Relaxed structures from a DFT study of an Al vacancy near the interface of Si3N4 on the polar faces of Al0.25Ga0.75N

They can include metastable forms and reference structures, such as a clean host or a free molecule. Learned potentials proposed many of the starting structures, and made any amorphous part.

A periodic cell (Al39Ga110H42N292Si100, charge -2, net moment 1 μB), relaxed in HSE06:
583
Lattice="11.0371 11.4701 0 -11.9201 11.4701 0 -0.3003 -0.2072 23.7841" pbc="T T T"
H -4.184 10.322 0.018
H 7.29 10.316 0.017
N 0.039 6.633 0.533
N -1.718 12.667 0.459
N 9.755 12.675 0.472
N -0.401 18.107 0.519
N -2.305 4.412 0.678
N -2.749 15.884 0.664
N 0.751 3.524 0.836
N 2.123 8.902 0.849
N -0.915 9.683 0.83
N -7.174 11.078 0.767
N 4.305 11.078 0.77
N -4.935 13.451 0.772
N 6.549 13.452 0.799
N -8.088 14.187 0.83
N 3.391 14.186 0.829
N 0.307 14.997 0.829
N -5.834 16.498 0.756
N 5.65 16.497 0.765
N 1.682 20.376 0.836
N -1.357 21.159 0.818
N -3.173 7.376 0.921
N -6.233 8.045 0.912
N 5.242 8.044 0.914
N 1.197 11.886 0.946
N 2.665 17.28 0.92
N -3.619 18.851 0.894
N 3.099 5.808 0.953
N -4.006 10.424 1.004
N 7.47 10.422 1.003
N -10.284 11.888 0.953
Ga -3.185 13.972 1.245
Ga 8.3 13.969 1.25
Ga -1.338 7.861 1.34
Al -2.227 10.974 1.323
Al 9.251 10.968 1.324
Al -0.037 13.15 1.349
Ga -1.783 19.333 1.332
Al 0.406 1.678 1.361
Ga -0.526 4.873 1.397
Ga -3.646 5.577 1.446
Ga 1.79 7.052 1.379
Al 0.839 10.194 1.429
Ga 6.098 11.745 1.428
Ga -5.381 11.753 1.426
Ga -8.559 12.365 1.441
Ga 2.918 12.368 1.442
Ga -6.226 14.663 1.402
Ga 5.244 14.662 1.403
Ga 2.139 15.579 1.448
Ga -0.976 16.352 1.4
Ga -4.086 17.054 1.436
Ga 1.351 18.522 1.373
Al 0.396 21.659 1.428
Ga 2.583 4.097 1.461
Al 4.763 6.269 1.458
Ga -4.493 8.636 1.548
Ga 6.991 8.629 1.549
Ga -7.582 9.331 1.498
Ga 3.902 9.331 1.501
Al 4.317 17.742 1.452
N -2.251 10.934 3.236
N 9.223 10.943 3.233
N -3.13 13.973 3.221
N 0.357 1.758 3.273
N -2.689 2.52 3.253
N -0.515 4.848 3.308
N -1.376 7.841 3.296
N 0.859 10.08 3.333
N -0.089 13.226 3.256
N -0.968 16.329 3.301
N -4.107 17.035 3.337
N 1.306 18.584 3.34
N -1.829 19.319 3.268
N 0.419 21.546 3.33
N 2.575 4.057 3.405
N -3.654 5.549 3.367
N -6.652 6.331 3.369
N 4.819 6.333 3.372
N 1.73 7.114 3.371
N -7.578 9.325 3.416
N 3.894 9.327 3.423
N -5.394 11.677 3.366
N 6.081 11.68 3.372
N -8.427 12.427 3.383
N 3.046 12.432 3.386
N -6.255 14.794 3.354
N 5.217 14.795 3.358
N 2.132 15.536 3.388
N -4.53 8.614 3.452
N 6.943 8.62 3.45
Al 3.043 5.831 3.928
Ga -0.934 9.651 3.937
Ga -10.234 11.911 3.925
Ga 1.236 11.927 3.925
Ga -1.829 12.723 3.941
Ga 9.655 12.71 3.945
Ga -4.912 13.489 3.947
Ga 6.553 13.486 3.932
Ga 0.332 15.02 3.923
Al 2.59 17.31 3.926
Ga -1.377 21.104 3.945
Ga 0.805 3.519 3.968
Ga -2.277 4.289 3.954
Ga -0.033 6.609 3.996
Ga -3.15 7.345 3.982
Al -6.267 8.082 4.016
Al 5.217 8.08 4.019
Al 2.137 8.857 4.001
Ga -4.028 10.44 3.973
Ga 7.453 10.434 3.975
Ga -7.132 11.143 4.039
Ga 4.34 11.149 4.04
Ga -8.01 14.227 3.993
Ga 3.449 14.238 3.994
Ga -2.731 15.758 3.99
Al -5.822 16.532 3.985
Al 5.642 16.53 3.977
Ga -0.478 18.087 4.045
Ga -3.583 18.807 3.981
Al 1.694 20.315 4.006
N 0.535 14.812 5.833
N -2.864 15.688 5.832
N 2.57 17.326 5.849
N -1.387 1.243 5.895
N 0.772 3.546 5.921
N -2.228 4.305 5.903
N -5.369 5.046 5.862
N 2.985 5.846 5.85
N -0.035 6.558 5.945
N -3.143 7.359 5.917
N -6.277 8.131 5.895
N 5.186 8.136 5.895
N 2.163 8.847 5.901
N -9.272 8.89 5.899
N -0.945 9.645 5.887
N -4.06 10.446 5.924
N 7.414 10.461 5.924
N -10.227 11.935 5.894
N 1.253 11.913 5.896
N -1.834 12.68 5.891
N -4.967 13.391 5.903
N 6.547 13.431 5.903
N -8.03 14.221 5.932
N 3.462 14.225 5.935
N -5.852 16.527 5.862
N -0.402 18.251 5.883
N -3.592 18.834 5.909
N -1.404 21.162 5.884
N -7.109 11.13 5.987
N 4.363 11.135 5.99
Ga -2.717 2.503 6.515
Ga 2.571 4.051 6.52
Al -0.496 4.801 6.525
Ga -3.606 5.559 6.501
Ga -6.706 6.329 6.521
Ga 4.769 6.322 6.515
Al 1.719 7.092 6.494
Ga -1.368 7.872 6.538
Ga -4.502 8.643 6.509
Ga 6.986 8.633 6.503
Al -7.574 9.374 6.53
Al 3.895 9.366 6.525
Ga -10.652 10.132 6.535
Ga -2.277 10.915 6.546
Ga 9.206 10.924 6.543
Al -5.38 11.677 6.538
Al 6.104 11.683 6.534
Ga -3.17 13.99 6.503
Ga -6.241 14.734 6.523
Ga 5.231 14.731 6.537
Ga -4.014 17 6.482
Al 1.264 18.59 6.484
Ga -1.782 19.318 6.515
Ga 0.385 1.734 6.555
Ga 0.831 10.136 6.553
Ga -8.466 12.433 6.562
Ga 3.004 12.442 6.569
Ga -0.091 13.16 6.59
Ga 2.155 15.563 6.557
N -0.488 4.79 8.422
N -3.65 5.553 8.438
N 1.723 7.093 8.385
N -7.546 9.332 8.423
N 3.92 9.329 8.417
N -5.386 11.678 8.444
N 6.094 11.687 8.439
N -4.097 17.023 8.429
N 1.308 18.576 8.383
N 0.416 1.701 8.528
N -2.72 2.504 8.458
N 2.609 4.007 8.483
N -6.646 6.315 8.482
N 4.819 6.318 8.478
N -1.374 7.907 8.48
N -4.53 8.623 8.455
N 6.944 8.626 8.45
N -10.632 10.191 8.518
N 0.847 10.182 8.527
N -2.268 10.908 8.5
N 9.207 10.921 8.499
N -8.497 12.47 8.527
N 2.982 12.47 8.533
N -0.023 13.145 8.54
N -3.17 13.953 8.455
N -6.291 14.752 8.49
N 5.197 14.753 8.496
N 2.189 15.476 8.498
N -1.819 19.385 8.47
N -0.901 16.239 8.808
Ga -2.28 4.309 9.031
Ga -0.039 6.601 9.028
Ga -3.166 7.359 9.02
Al -6.256 8.088 9.034
Al 5.227 8.087 9.027
Ga -2.699 15.776 8.994
Al -5.805 16.504 9.04
Ga -0.476 18.053 8.982
Ga -3.594 18.816 9.004
Ga -1.39 1.233 9.107
Ga 0.845 3.513 9.128
Al -5.373 5.034 9.054
Ga 3.024 5.813 9.089
Ga -9.325 8.854 9.106
Ga 2.156 8.853 9.111
Ga -4.053 10.409 9.088
Ga 7.428 10.401 9.08
Ga -7.167 11.133 9.067
Ga 4.311 11.133 9.065
Ga -1.839 12.712 9.113
Ga -4.935 13.469 9.084
Ga 6.542 13.467 9.094
Al -8.019 14.227 9.097
Al 3.461 14.228 9.111
Ga 2.57 17.291 9.098
Ga -0.921 9.694 9.192
Al -10.203 11.918 9.161
Al 1.276 11.917 9.177
Ga 0.411 14.971 9.15
Ga -1.363 21.147 9.175
N -3.136 7.379 10.931
N -6.265 8.083 10.925
N 5.208 8.085 10.918
N -5.811 16.474 10.94
N -3.582 18.852 10.922
N -2.283 4.313 10.957
N -5.349 5 10.95
N 2.957 5.84 11.039
N -0.02 6.64 10.954
N 7.429 10.411 11.049
N -7.213 11.047 11.011
N 4.267 11.045 11.008
N -8.022 14.234 11.001
N 3.473 14.23 11.011
N -2.79 15.769 10.966
N 2.523 17.31 11.049
N -0.449 18.173 10.952
N -1.41 1.299 11.053
N 0.818 3.497 11.128
N -9.293 8.815 11.082
N 2.177 8.802 11.082
N -4.048 10.407 11.055
N -10.233 11.925 11.09
N 1.252 11.91 11.102
N -1.854 12.762 11.059
N -4.894 13.44 11.063
N 6.601 13.448 11.067
N -0.922 9.751 11.214
N 0.41 14.923 11.189
N -1.366 21.234 11.209
Ga -0.961 16.34 11.336
Ga -0.51 4.863 11.525
Al 0.355 1.708 11.642
Al -2.691 2.577 11.578
Ga -3.619 5.619 11.584
Ga -6.702 6.268 11.56
Ga 4.779 6.27 11.552
Ga -1.382 7.9 11.604
Ga -4.496 8.595 11.567
Ga 6.987 8.589 11.558
Al -7.552 9.266 11.601
Al 3.927 9.262 11.598
Ga -5.457 11.638 11.592
Ga 6.026 11.633 11.591
Al -3.145 14.049 11.573
Ga -6.251 14.701 11.613
Ga 5.231 14.697 11.63
Ga -4.067 17.085 11.572
Ga -1.819 19.369 11.596
Al 1.667 7.069 11.676
Ga 9.135 11.023 11.738
Ga -8.444 12.436 11.701
Ga 3.038 12.437 11.705
Al -0.089 13.166 11.675
Al 1.22 18.549 11.674
Ga 2.605 4.055 11.777
Ga -2.347 11.031 11.753
Ga 2.156 15.522 11.795
Ga -10.541 10.114 11.853
Ga 0.942 10.115 11.865
H 0.238 1.52 13.224
H -0.234 12.886 13.246
H -8.203 12.596 13.287
H 3.295 12.595 13.294
N -2.537 2.945 13.387
N -5.824 11.493 13.43
N 5.654 11.49 13.426
N -2.978 14.401 13.382
N -1.125 16.673 13.384
N -0.683 5.198 13.456
N -3.4 5.767 13.5
N -6.458 6.101 13.46
N 4.999 6.104 13.456
N -1.492 7.811 13.5
N -4.501 8.276 13.458
N 6.973 8.277 13.453
N -3.85 17.235 13.495
N -1.937 19.286 13.497
N 1.387 7.154 13.552
N -7.424 8.685 13.56
N 4.052 8.686 13.557
N 0.953 18.622 13.555
N 2.946 4.276 13.659
N -6.35 14.609 13.736
N 5.137 14.608 13.738
N 2.525 15.751 13.668
N -9.904 9.833 13.817
N 1.57 9.829 13.821
N -2.904 11.471 13.816
N 8.575 11.478 13.811
H -0.446 16.003 13.753
H -0.017 4.534 13.876
Si -2.326 4.564 13.93
H -7.219 9.618 13.949
H 4.259 9.619 13.944
H -5.378 14.866 13.941
Si -2.746 16.036 13.881
Si -3.088 7.408 14.009
Si -5.993 7.614 14.043
Si 5.485 7.611 14.038
H 6.108 14.855 13.952
Si -3.529 18.872 13.998
Si -0.219 6.838 14.115
Si -0.665 18.289 14.084
Si -7.371 16.12 14.212
Si 4.118 16.123 14.22
H 0.449 2.652 14.305
Si 2.38 8.346 14.314
H 0.016 14.115 14.291
Si 1.934 19.813 14.313
H -2.164 10.98 14.364
H 9.315 10.982 14.355
Si 5.162 12.821 14.449
Si -4.525 11.197 14.492
Si 6.954 11.194 14.489
Si -6.31 12.826 14.451
Si -3.079 13.198 14.568
Si 8.398 13.193 14.568
N 0.554 3.389 15.012
N 0.121 14.855 14.994
Si 2.173 3.906 15.124
Si -10.58 10.605 15.108
Si 0.898 10.605 15.114
Si 1.735 15.377 15.12
N -4.659 12.86 15.158
N 6.818 12.859 15.152
N -10.394 12.277 15.38
N 1.09 12.274 15.388
N -0.804 10.656 15.536
N -1.246 22.126 15.531
N -2.274 4.319 15.598
N -2.701 15.795 15.559
N -3.019 7.855 15.717
N -8.555 14.216 15.71
N 2.93 14.215 15.712
N -3.463 19.323 15.711
N -1.379 1.84 15.769
N -5.794 7.657 15.757
N 5.683 7.657 15.752
N -4.894 10.182 15.792
N 6.585 10.181 15.79
N -7.262 11.948 15.772
N 4.219 11.944 15.773
N -1.818 13.313 15.769
N -0.392 6.789 15.869
N -7.226 16.309 15.947
N -0.832 18.253 15.852
Si -0.862 3.46 16.025
N -8.675 8.05 16.011
N 2.803 8.047 16.008
Si -1.298 14.939 15.999
N 4.265 16.308 15.955
Si -0.096 0.811 16.134
Si -0.536 12.286 16.135
Si -8.896 12.654 16.143
Si 2.586 12.654 16.147
H -2.433 5.111 16.203
H -2.867 16.59 16.158
N 1.94 5.255 16.254
Si -4.449 8.593 16.291
Si 7.031 8.589 16.285
N 1.505 16.721 16.254
Si -1.677 7.585 16.75
Si -7.111 7.934 16.747
Si 4.369 7.934 16.745
Si -2.115 19.049 16.733
N -10.197 10.029 16.75
N 1.28 10.021 16.753
Si -6.213 10.871 16.776
Si 5.267 10.869 16.776
Si -7.392 14.819 16.841
Si 4.092 14.818 16.843
H -5.514 13.529 16.921
H 5.966 13.524 16.924
Si 0.486 5.753 17.006
Si 0.044 17.223 16.993
Si 3.434 5.399 17.054
Si 2.996 16.867 17.056
Si -0.81 21.672 17.148
Si -0.368 10.205 17.153
Si -8.973 9.164 17.443
Si 2.506 9.162 17.446
N -7.24 9.581 17.379
N 4.238 9.579 17.378
N -0.415 4.216 17.469
N -0.857 15.685 17.452
N -6.236 13.835 17.578
N 5.246 13.833 17.581
H -4.669 6.054 17.697
H -5.112 17.53 17.688
N -1.182 8.918 17.79
N -9.334 12.832 17.788
N 2.152 12.829 17.793
N -1.624 20.386 17.78
N -0.148 0.317 17.859
N -2.079 6.435 17.945
N -0.586 11.788 17.862
N -2.52 17.904 17.936
N 4.047 6.708 17.951
N -4.401 8.773 18.007
N 7.075 8.773 18.003
N -5.08 11.597 18.033
N 6.398 11.596 18.033
N 3.609 18.177 17.952
N 3.49 4.012 18.06
N 3.055 15.48 18.063
H -9.895 12.097 18.189
H 1.583 12.098 18.189
N 0.6 6.749 18.44
N 0.16 18.219 18.43
H -3.167 13.612 18.497
H 8.301 13.617 18.526
Si -3.99 17.468 18.64
Si -3.55 5.998 18.652
Si -4.116 10.366 18.73
Si 7.363 10.364 18.727
Si -9.249 14.206 18.796
Si 2.233 14.205 18.797
Si -1.419 3.895 18.906
Si -1.862 15.365 18.888
N -1.83 2.213 18.979
Si -6.02 12.758 19.008
Si 5.459 12.756 19.01
N -2.273 13.683 18.973
N -3.125 4.434 19.201
Si -0.912 6.518 19.23
N -9.372 8.848 19.181
N 2.107 8.847 19.186
N -3.57 15.903 19.188
Si -1.353 17.986 19.218
Si -1.116 0.687 19.276
N 8.973 10.675 19.349
Si -1.558 12.161 19.276
N -2.505 10.678 19.352
Si -1.374 9.303 19.488
Si -1.816 20.768 19.479
Si -4.981 8.13 19.569
Si 6.499 8.129 19.566
Si 4.27 6.283 19.67
Si 3.827 17.753 19.67
N 1.299 3.035 19.825
Si 1.6 7.268 19.788
N -6.944 11.412 19.808
N 4.536 11.411 19.81
N 0.859 14.503 19.822
Si 1.156 18.737 19.78
N -0.549 4.983 19.932
N -0.991 16.449 19.918
N -8.106 13.768 19.976
N 3.374 13.768 19.98
N -6.502 16.38 20.02
N 4.98 16.38 20.028
N 2.559 5.865 20.126
N -3.983 6.866 20.101
N -6.587 7.93 20.12
N 4.892 7.93 20.119
N 2.118 17.334 20.12
N -4.424 18.334 20.092
N -1.585 7.779 20.17
N -4.842 9.758 20.169
N 6.635 9.758 20.167
N -5.526 13.961 20.22
N 5.955 13.96 20.224
N -2.025 19.246 20.16
Si -4.376 4.06 20.297
Si -4.817 15.531 20.288
N -0.028 9.893 20.438
Si -9.763 10.066 20.419
Si 1.717 10.066 20.424
N -9.785 11.793 20.357
N 1.696 11.792 20.36
N -0.471 21.364 20.428
Si 1.124 4.662 20.47
Si 0.677 16.131 20.462
Si -7.028 14.843 20.61
Si 4.452 14.842 20.614
Si -6.699 9.748 20.651
Si 4.783 9.746 20.651
Si -8.152 12.206 20.653
Si 3.328 12.206 20.655
Si 1.125 1.603 20.907
H -0.384 10.709 20.95
Si 0.685 13.074 20.905
H -0.83 22.174 20.947
N -0.492 0.938 20.998
N -0.932 12.407 20.994
Si -2.79 7.378 21.32
H 0.147 8.224 21.349
Si -3.228 18.843 21.312
H -0.297 19.69 21.339
N 0.692 7.364 21.399
N 0.251 18.833 21.388
N -8.341 9.896 21.513
N 3.14 9.892 21.517
Si -4.221 10.097 21.768
Si 7.262 10.094 21.764
N -4.133 4.326 22.034
N -3.55 11.749 22.015
N 7.932 11.748 22.018
N -4.576 15.798 22.024
N 0.769 4.83 22.182
N -1.936 6.032 22.212
N -3.284 8.745 22.172
N 8.2 8.745 22.16
N 0.325 16.299 22.172
N -2.377 17.499 22.198
N -5.952 10.153 22.25
N 5.53 10.153 22.251
H -4.352 12.294 22.349
H 7.128 12.292 22.35
N -7.856 12.414 22.328
N 3.625 12.412 22.331
N -7.417 15.117 22.262
N 4.066 15.114 22.268
Si -1.669 1.256 22.383
N 1.665 2.301 22.392
N -1.372 3.036 22.382
H -6.016 6.137 22.392
H 5.461 6.137 22.383
Si -2.111 12.725 22.381
N 1.225 13.771 22.391
N -1.814 14.504 22.373
Si -0.17 6.24 22.498
Si -0.612 17.711 22.493
Si -2.523 4.406 22.691
Si -2.965 15.876 22.684
Si -7.43 10.833 22.807
Si 4.051 10.831 22.807
Si -6.16 16.22 22.792
Si 5.319 16.219 22.797
Si 0.367 3.35 22.898
Si -8.499 13.885 22.897
Si 2.977 13.883 22.896
Si -0.078 14.823 22.894
H 1.891 8.685 23.614
H -1.26 9.46 23.592
H 1.451 20.163 23.601
H -1.698 20.939 23.581
H -3.526 7.331 23.696
H -6.504 7.889 23.677
H 4.971 7.887 23.68
H -3.975 18.814 23.672
